First-principles data

| compound | space group | method | remark | highest-frequency Γ mode without LO–TO splitting [1/cm] |
|---|---|---|---|---|
| Zr4CN3 | Pm-3m, #221 | PET-OMAD-S (machine-learned potential) | without LO-TO splitting | 551 |
| IrHg2 | P4/mmm, #123 | DFT-PBEsol | without LO-TO splitting | 188 |